DFT results

## Hf3SiN [Cmcm]
HSE06 hybrid DFT results
calculated energy gap: 0.00 eV

## Co2Ag2Cu [C2/m], (001) surface plane, 16.6 Å film
HSE06 hybrid DFT results
calculated energy gap: 0.00 eV

## Cr2Cu2SbS6 [C2/m]
r2SCAN meta-GGA results
calculated energy gap: 0.30 eV

## ScCuOS [P4/nmm], (101) surface, 13.2 Å film
GGA-PBEsol results
remark: doubtful: the cells may differ in a second way, such as a distortion that only some of them made, so their differences needn't come from the stated change
calculated energy gap: 1.20 eV

## inverse Heusler Fe2CoSi [F-43m], (110) surface, 7.8 Å film
BEEF-vdW results
calculated energy gap: 0.00 eV

## K2LiGaAs2 [Cmce], (110) surface plane, 9.6 Å film
HISS results
calculated energy gap: 1.76 eV

## Rh7Co2 [P-31m]
PBEsol+DMFT results
remark: not the ground state
calculated energy gap: 0.00 eV

## Pt5Cu2Ga [Pbam], (100) surface, 8.1 Å film
HISS results
calculated energy gap: 0.00 eV

## ScZr2Zn6, slab model of the (10-10) surface, about 13 Å thick ({11-20} on the underlying hexagonal axes), with Mg for the outermost Zn
r2SCAN meta-GGA results
calculated energy gap: 0.00 eV

## KNCO [R3m], (11-20) surface plane, 6.2 Å film
r2SCAN+rVV10 results
calculated energy gap: 4.70 eV

## ZrTiPd [P4/nmm], (100) surface, 7.9 Å film
r2SCAN meta-GGA results
calculated energy gap: 0.00 eV

## MnAgZn [P4/nmm]
DFT-LDA results
calculated energy gap: 0.00 eV

## SrPdAgAs2 [P4/nmm], (100) surface plane, 4.4 Å film
vdW-DF results
calculated energy gap: 0.00 eV

## SrSnS3 [R-3]
MS0 results
calculated energy gap: 2.17 eV

## RhPt8Pd2 [C2/m], (001) surface plane, 11.9 Å film
r2SCAN+D3(BJ)-ATM results
calculated energy gap: 0.00 eV

## ZrNiCuSi2 [I-4m2], (100) surface plane, 5.6 Å film
HISS+SOC results
calculated energy gap: 0.00 eV